DFT results

ordered ZrGe0.5Si0.5O4 [I-4, no. 82] by SevenNet-l3i5+D3(BJ) (machine-learned potential) → E_f -2.8 eV atom⁻¹
LiGeNO [Pca21, no. 29] by PBEsol → E_f -1.3 eV atom⁻¹
BaAl2PbO6 [I-42m, no. 121] by PBEsol → E_f -2.3 eV atom⁻¹
Bi2RuFeO6 [R3, no. 146] by PBE → E_f -1.1 eV atom⁻¹
ordered In0.25Sc0.5Al0.25N [P3m1, no. 156] by PBE → E_f -1.1 eV atom⁻¹
EuIn2Al2 [Imm2, no. 44] by PET-OMat-S (machine-learned potential) → E_f -0.2 eV atom⁻¹
Ag2Cu3 [R-3m] by PBEsol → E_f 0.1 eV atom⁻¹
K2PbSiO4 [Pmmm] by PBE+D3(BJ) → E_f -1.3 eV atom⁻¹
Mo3TiS5Se3 [P3m1, no. 156] by PET-OMAD-S (machine-learned potential) (remark: doubtful: it includes the strain energy of another functional's geometry) → E_f -0.7 eV atom⁻¹
AlCu [P-6m2] by PBEsol → E_f -0.1 eV atom⁻¹ [experiment: AlCu (η2, C2/m): formation enthalpy -39.9 kJ/mol]
Zr3TiSnAl3 [Pm, no. 6] by PET-OMat-S (machine-learned potential) → E_f -0.4 eV atom⁻¹
NbWS2Se2, freestanding sheet by PBEsol → E_f -0.8 eV atom⁻¹
Nb4CN3 [Pmm2, no. 25] by PET-MAD-S 1.6 (machine-learned potential) → E_f -1.2 eV atom⁻¹
CrV3O6 [R3] by revPBE (remark: doubtful: it includes the strain energy of another functional's geometry) → E_f -1.9 eV atom⁻¹
TiMoN [P3m1, no. 156] by TPSS → E_f -0.9 eV atom⁻¹
ordered FeGa0.5Al0.5 [P4/mmm, no. 123] by MACE-MPA-0 (machine-learned potential) → E_f -0.2 eV atom⁻¹
LiVNCl [P-6m2] by PET-OMat-S (machine-learned potential) → E_f -0.7 eV atom⁻¹
ordered Hf0.25Zr0.75Se2 [P1, no. 1] by SCAN (remark: doubtful: it includes the strain energy of another functional's geometry) → E_f -1.4 eV atom⁻¹
WRuSi [P-62m, no. 189] by PBEsol → E_f -0.3 eV atom⁻¹
tetragonal SrHfO3 by PBE (remark: doubtful) → E_f -3.3 eV atom⁻¹ [experiment: SrHfO3 (monoclinic): formation enthalpy -1827 kJ/mol]
LaNaOS [P4/nmm, no. 129] by PBEsol → E_f -2.3 eV atom⁻¹
Mn3FeGe4 [R3, no. 146] by LAK (remark: doubtful: it includes the strain energy of another functional's geometry) → E_f 0.1 eV atom⁻¹
Mg2Cd2HgS5 [R3m] by PET-MAD-S 1.6 (machine-learned potential) → E_f -1.0 eV atom⁻¹
Ta4AsBr [P4mm, no. 99] by LDA (remark: doubtful: it includes the strain energy of another functional's geometry) → E_f -0.2 eV atom⁻¹